Crystal	Symmetry	Case	Theory	Remark	Result
second intermediate in the aqueous cleavage of the Ge-Sn bond of GeF3-SnH3 (a cluster model of GeSn) by water	-	3 further explicit waters, in pure water, associative path; at this point: with the bond broken and a new group on the center	B3LYP-D4/C-PCM	-	germanium–tin separation along the bond to the leaving group 4.511 Å
an extra Li atom in amorphous Si2N2O	-	charge +1, mean over cells	r2SCAN+rVV10 on r2SCAN geometries	not checked against measurements; a learned potential made the glass; may be too low, as a lower state was found; the guest binds to a flaw of the glass in some cells	barrier for 10 Å migration out of its deepest site 1.34 eV
beta-Si3N4 (0001) (clean surface)	-	surface Si atom (bonded to 3 N, and to O of the adsorbate; 0.3 Å below the adsorbate-free surface's top heavy atom) beside reacted acetic acid (split into C2H3O (on N and Si) and OH (on Si)), areal coverage of 0.67 per square nanometer	r2SCAN ΔSCF on r2SCAN+rVV10 geometries	its lab check passed, but had no case like this; the surface is metastable, as it has a lower form; other products may be lower	Si 2p3/2 core ionization energy (relative to the vacuum level of the surface with no adsorbate, calibrated using one experimental peak) 107.07 eV; Si 2p3/2 core-level shift with respect to the substrate line 0.26 eV; initial-state contribution to the Si 2p3/2 core-level shift relative to the substrate peak 0.10 eV; ΔBE_final(Si 2p3/2) vs. substrate peak 0.16 eV
Al	Fm-3m	randomly distributed B interstitials, 12.0 defects per 100 lattice sites	LDA on PBEsol geometries	-	DOS at EF 0.39 states/(eV atom)
bare (100) face of TiN	-	pentakis(dimethylamido)tantalum adsorbed, 1.16 nm² supercell	transition-state theory on rev-vdW-DF2//r2SCAN+rVV10	not checked against measurements; crowded by its periodic images	Arrhenius activation energy of molecular desorption at 250 °C 1.34 eV; lg(k_des/s⁻¹), molecular desorption, T = 150 °C 7.8; lg(k_des/s⁻¹), molecular desorption, T = 250 °C 10.8; lg(k_des/s⁻¹), molecular desorption, T = 350 °C 12.9
surface reaction CHCHCHCHC(CH)O_ads → CHCHCHCHC(C)O_ads + H_ads on single-crystal Ir(211)	-	-	RPBE//rev-vdW-DF2	not checked against measurements	reaction energy E_rxn, non-interacting separate adsorbates -0.31 eV
dried amorphous SiO2, with strained, exposed Si and 1.4 free OH per nm²	-	reaction O-H* + GeCl4 → O-GeCl3* + HCl, 1.45 nm² cell	ωB97M-V//r2SCAN+rVV10 with a CCSD(T) cluster correction	r2SCAN+rVV10 missed its lab check on barriers; one patch of a glass that a learned potential made; the slab has a lower form	energy of the transition state with respect to the separated reactants 0.71 eV
Si	-	complex formed by Zn on a lattice site and the vacancy, charge -2, spin 1, about C3v symmetry, nucleus: Si with 4 Si at 2.36 to 2.37 Å, 3.99 Å from the atom with the most spin, mean of 3 alike	hybrid DFT (HSE06)	the isotropic part lacks core polarization	²⁹Si isotropic hf coupling (Axx + Ayy + Azz)/3 -10.5 MHz; b(²⁹Si) (A∥ = a + 2b) -1.54 MHz
amorphous gallium zinc oxide with an atomic Ga:Zn ratio of 5:1	-	Ga atom (with a share of the trapped electrons; neighbours O at 1.88, 1.92 and 1.94 Å; nearest metal Ga at 2.41 Å; 3.23 Å from the defect) at interstitial H (charge -1; as a hydroxyl; nearest metals Ga at 2.3 Å, Ga at 2.4 Å, Ga at 2.4 Å, Ga at 2.9 Å and Ga at 3.0 Å)	DFT (r2SCAN)	such values missed their lab check; a learned potential made the glass; metals trap two of the electrons, and in HSE06 such forms are almost never as stable as charge +1; the sign means little, as η is near 1	⁷¹Ga quadrupolar coupling constant C_Q 33.8 MHz; quadrupolar asymmetry 0.94
unsupported (101) nanosheet comprising 8 cationic layers of orthorhombic Pca21-HfO2	-	polar c axis, 3 HCl adsorbed on each surface per 36 Å² cell, surfaces labeled by the as-cut polarization	r2SCAN+rVV10	not checked against measurements; the film left that phase as it relaxed, and what it became depends on the search	average nearest-neighbour bond length in cation plane 7 starting from the polarisation's positive face 2.112 Å; average nearest-neighbour bond length in cation plane 8 starting from the polarisation's positive face 2.231 Å
Cu	Fm-3m	(9 9 -1) face, stepped surface with (110) terraces, unreconstructed	r2SCAN+rVV10 on rescaled PBEsol geometries	not checked against measurements	surface energy 2.09 J/m2
Co substituting for Si at the coincidence interface of Si-terminated CoSi2(111) with two sheets of graphene	-	substituting on the most compressed Si site, one antisite atom per 1.10 nm², matched at 3:7 surface cells, rotated by 10.9°, graphene strained by 0.1% and 0.1%	r2SCAN+rVV10	not checked against measurements; an idealized interface, with no sites tried inside the graphene; the antisite atom relaxes over 1 Å off that site	solute binding energy relative to a substitutional site in bulk CoSi2, negative if bound -0.04 eV